At the r²SCAN level, Ca3IrCu (Pmmn) shows an elastic constant (C11) of 80.7 GPa, an elastic constant (C12) of 38.3 GPa, an elastic constant (C13) of 33.6 GPa, an elastic constant (C22) of 57.5 GPa, an elastic constant (C23) of 9.7 GPa and an elastic constant (C33) of 63.4 GPa.
According to r²SCAN, Ba2LaSbO6 (C2/m) has a density of 6.49 g/cm³.